DFT results

Task: estimate the PBE result for orthorhombic ordered Ta$_{0.5}$Nb$_{0.5}$N (Pmm2, No. 25) ((4+4) SL).
Answer: electron band mass 0.52 m_e

Task: estimate the LDA result for rock-salt CaSe (Fm-3m).
Answer: electron band mass 0.37 m_e

Task: estimate the PBE result for Al2GaSb3 (I-4m2).
Answer: electron band mass 0.05 m_e

Task: estimate the mBJ result for orthorhombic ordered GaP$_{0.75}$As$_{0.25}$ (Amm2, No. 38) (remark: doubtful).
Answer: electron band mass 0.21 m_e

Task: estimate the r2SCAN result for monoclinic AlGa$_{2}$BP$_{4}$ (Pm, No. 6).
Answer: electron band mass 0.33 m_e

Q: What does r2SCAN give for monoclinic SnZrS$_{3}$Te (P2$_{1}$, No. 4) ((4+4) SL)?
A: The electron band mass is 1.03 m_e.

Q: What does PBEsol give for trigonal H$_{2}$CaCdO$_{2}$Cl$_{2}$ (P3m1, No. 156) ((1+1) SL)?
A: The electron band mass is 0.44 m_e.

Task: estimate the PBEsol result for orthorhombic ordered Ba$_{0.5}$Sr$_{0.5}$O$_{2}$ (Amm2, No. 38) ((1+1) SL).
Answer: electron band mass 1.02 m_e

Task: estimate the PBE result for hexagonal ordered Na$_{0.5}$Li$_{0.5}$Se (P6$_{3}$/mmc, No. 194).
Answer: electron band mass 0.31 m_e

Q: What does GLLB-SC give for PbCl2 (P42/mnm)?
A: The electron band mass is 0.72 m_e.

Task: estimate the PBEsol result for tetragonal ordered LaAl$_{0.5}$Ga$_{0.5}$O$_{3}$ (P4/mmm, No. 123) ((2+2) SL).
Answer: electron band mass 0.55 m_e

Task: estimate the r2SCAN+D3(BJ) result for hexagonal HCdOCl (P6$_{3}$mc, No. 186).
Answer: electron band mass 0.33 m_e

Task: estimate the PBE result for monoclinic ordered Mg$_{0.25}$Zn$_{0.25}$Cd$_{0.5}$O (Pm, No. 6) ((2+2) SL).
Answer: electron band mass 0.13 m_e

Task: estimate the LDA result for hexagonal ordered W$_{0.5}$Mo$_{0.5}$SeS (P-6m2, No. 187) ((4+4) SL).
Answer: electron band mass 0.58 m_e

Q: What does PBEsol give for trigonal In$_{2}$GaScO$_{6}$ (P-3m1, No. 164) ((2+2) SL)?
A: The electron band mass is 0.26 m_e.

Q: What does revPBE give for tetragonal ordered Mg$_{0.5}$Cd$_{0.5}$Se (I-42d, No. 122)?
A: The electron band mass is 0.15 m_e.

Task: estimate the LAK result for Bi2ScAlO6 (R3) (1 + 1 superlattice).
Answer: electron band mass 0.55 m_e

Q: What does LAK give for HfSnCO (R3m)?
A: The electron band mass is 0.87 m_e.

Q: What does PBEsol give for KLaHf2O6 (P4/mmm)?
A: The electron band mass is 0.56 m_e.

Q: What does PBEsol give for trigonal GaScCu$_{2}$O$_{4}$ (P-3m1, No. 164) ((1+1) SL)?
A: The electron band mass is 0.48 m_e.

Q: What does PBE give for hexagonal ordered Al$_{0.5}$Ga$_{0.5}$N (P-6m2, No. 187) ((3+3) SL)?
A: The electron band mass is 0.26 m_e.

Task: estimate the mBJ result for tetragonal ordered Sc$_{0.5}$Al$_{0.25}$In$_{0.25}$N (I-4m2, No. 119) ((1+1) SL).
Answer: electron band mass 0.57 m_e

Q: What does PBE give for orthorhombic ordered In$_{0.5}$Al$_{0.25}$Ga$_{0.25}$As$_{0.5}$P$_{0.5}$ (Pmm2, No. 25) ((1+1) SL)?
A: The electron band mass is 0.07 m_e.

Q: What does rev-vdW-DF2 give for monoclinic ordered Mo$_{0.5}$W$_{0.5}$SSe$_{0.75}$Te$_{0.25}$ (Pm, No. 6) ((1+1) SL) (remark: doubtful)?
A: The electron band mass is 0.68 m_e.

Q: What does optB88-vdW give for ScYInGaN4 (R3m) (1 + 1 superlattice)?
A: The electron band mass is 0.34 m_e.

Q: What does LDA give for monoclinic ordered Sn$_{0.5}$Ge$_{0.5}$S$_{0.25}$Se$_{0.25}$Te$_{0.5}$ (Pm, No. 6) ((2+2) SL) (remark: doubtful: the gap is so narrow that the bands may be inverted)?
A: The electron band mass is 0.21 m_e.

Q: What does PBEsol+D3(BJ) give for monoclinic ordered In$_{0.25}$Ga$_{0.5}$Al$_{0.25}$As$_{0.5}$P$_{0.5}$ (Pm, No. 6) ((1+1) SL)?
A: The electron band mass is 0.09 m_e.

Task: estimate the r2SCAN result for cubic TlKTeCl$_{6}$ (F-43m, No. 216) ((1+1) SL).
Answer: electron band mass 0.55 m_e

Q: What does r2SCAN give for Mg3Zn3SSe5 (Cm) (1 + 1 superlattice)?
A: The electron band mass is 0.17 m_e.

Q: What does PBE give for tetragonal Al$_{3}$PAs$_{2}$ (I-4m2, No. 119) (remark: doubtful)?
A: The electron band mass is 0.33 m_e.

Task: estimate the r2SCAN+SOC result for tetragonal ordered Cs$_{0.5}$Rb$_{0.5}$Br (P4/mmm, No. 123) ((1+1) SL).
Answer: electron band mass 0.33 m_e

Q: What does mBJ give for rhombohedral ScGaAs$_{2}$ (R3m, No. 160) (remark: doubtful)?
A: The electron band mass is 0.60 m_e.